* Si(100)-(2×1), with one H on each dimer atom, O atom (in C3CoNO4; bonded to N, and to Si of the surface) of reacted Co(CO)3(NO) (inserted into a surface Si-Si bond), coverage 0.85 per nm²: PBEsol ΔSCF on r²SCAN+rVV10 geometries (remark: not checked against measurements; other products may be lower; less sure, as electrons probably drifted into a level that the hole pulls down) O 1s core-level shift with respect to N-bound O in gaseous Co(CO)3(NO) -3.81 eV
* all-amorphous Al2O3-on-SiO2 stack, O atom (bonded to 1 H at 0.98 Å, 1 Si at 1.67 Å and 1 Al at 1.95 Å; bonded to the added H; 1.0 Å into the amorphous Al2O3 from the interface) at an O vacancy with added H (charge +3; 1.9 Å into the amorphous Al2O3 from the interface) in a stack: PBEsol ΔSCF on HSE06 geometries (remark: atoms' shifts narrowly missed their lab check; one small model of the interface; includes a wider rearrangement of the stack; atoms move off their sites; the passivant doesn't stay bonded at the defect) ΔBE(O 1s) vs. the interior mean of defect-free amorphous Al2O3 3.28 eV, O 1s initial-state shift with respect to the average binding energy in the interior of the amorphous Al2O3 without the defect 2.72 eV, core-hole screening part of the oxygen 1s XPS peak shift from the mean position inside the defect-free amorphous Al2O3 layer 0.56 eV
* W(110)/m-HfO2(010)/W(110) stack with 5.6 extra O atoms per nm², O atom (bonded to 4 Hf at 2.12 to 2.39 Å; 3.5 Å from the defect's centre; 4.1 Å into the monoclinic HfO2(010) from the electrode's outer plane) at N on O's site (1.7 Å into the monoclinic HfO2(010) from the electrode's outer plane) in a stack: r²SCAN ΔSCF (remark: atoms' shifts narrowly missed their lab check; one small model of the interface) EB(O 1s, with defect) − EB(O 1s, same atom without defect) -0.11 eV
* nitrided SiO2 on Si(001), O atom (bonded to 2 Si at 1.60 to 1.68 Å with an angle of 154°; 2.5 Å from the defect's centre; 0.3 Å into the amorphous SiO2 from the interface) at a regular Si-Si bond with added F (charge -1; 1.2 Å into the Si from the interface) in a stack: PBEsol ΔSCF on HSE06 geometries (remark: atoms' shifts narrowly missed their lab check; one small model of the interface; atoms move off their sites) EB(O 1s, with defect) − EB(O 1s, same atom without defect) -0.66 eV, initial-state contribution to the O 1s core-level shift relative to the same atom without the defect -0.66 eV, O 1s ΔBE, final-state part (with defect minus without, same atom) 0.00 eV